Computed values

With PBEsol, we obtain for Nb2Ta3 in C2/m (on the lattice of Nb2Mo3) a lowest zone-center optical phonon frequency (negative if imaginary) of 88.83 cm^-1.
With PBEsol, we obtain for SrAl₂ in P6/mmm, no. 191 a lowest zone-center optical phonon frequency (negative if imaginary) of 156.4 cm^-1.
With r²SCAN, we obtain for Y3SiC in Pm-3m a lowest zone-center optical phonon frequency (negative if imaginary) of 121.1 cm^-1.
With PET-OMat-S (machine-learned potential), we obtain for CdHg4Se3Te2 in Imm2 (+0.8% biaxial strain in the (001) plane) a lowest zone-center optical phonon frequency (negative if imaginary) of 20.20 cm^-1.